Calculated properties

Q: What does PBEsol on HSE06 geometries give for Sr incorporated on the Hf sublattice paired with Ta incorporated on the Hf sublattice in ferroelectric orthorhombic HfO2 (charge 0, spin 1/2, about C1 symmetry, nucleus: Sr with 8 O at 2.31 to 3.05 Å, part of the defect, 2.32 Å from the atom with the most spin) (remark: this charge is never the stable one; the electron may be partly the host's own)?
A: The net spin within the atom's Voronoi cell is 0.021 electrons.